Calculated properties

1. Zn2AlTaN4 in I-4: hybrid DFT (HSE06) calculated Eg^dir 4.61 eV
2. Ru3Os9B14H2 in P3m1, No. 156: DFT (r2SCAN) formation enthalpy -0.2 eV/atom
3. Zr4CN3 in R-3m: PBEsol with the coupling to phonons electronic specific heat coefficient γ 8.64 mJ/(mol K²)
4. ScGaO3 in C2/m: hybrid DFT (HSE06) calculated band gap 5.3 eV
5. scheelite-type PbWO4 in I41/a: hybrid DFT (HSE06) (remark: without LO-TO splitting) highest optical phonon frequency at Γ 943 cm⁻¹; vs measured: highest zone-centre phonon = 905 cm⁻¹ (scheelite, single crystal, Raman, Ag mode)
6. Ca6Ge2Se3S5 in R3m, No. 160: hybrid DFT (HSE06) calculated band gap 1.4 eV
7. LaSi2 in P6/mmm: DFT (r2SCAN) average volume per atom 22 Å³/atom
8. NaNdTi2O6 in Pmc21, No. 26: DFT (r2SCAN) electronic dielectric constant 5.43, frequency of the lowest Γ-point optical mode 100 cm⁻¹, maximum zone-center phonon frequency with LO-TO splitting 881 cm⁻¹, mean polar phonon frequency 147 cm⁻¹
9. Na2Au in I4/mcm, No. 140: DFT (PBEsol) calculated density 5.46 g/cm^3, DOS at EF 0.30 per eV per atom
10. Cs2Lu2Sn3O10 in Cmcm: DFT (r2SCAN) average volume per atom 19 Å³/atom
11. ScAlSe2Br2 in P-3m1: r2SCAN+D4 calculated density 3.94 g/cm^3, energy above the lowest-energy combination of other phases 40 meV per atom
12. Na2ZnNi2O6 in C2/m, No. 12, temperature: 300: Boltzmann equation in PET-MAD, on a structure that the potential relaxed and DFT didn't ratio of coherences' conductivity κC to total lattice thermal conductivity at room temperature (Boltzmann equation, machine-learned force field) 4 %, 4-phonon scattering normalised by total scattering for heat-transporting modes at room temperature (phonon Boltzmann equation, MLFF) 7 %, phonon mean-free-path at a normalised accumulated thermal conductivity of 0.5 at room temperature (Peierls–Boltzmann equation, ML interatomic potential) 28.9 nm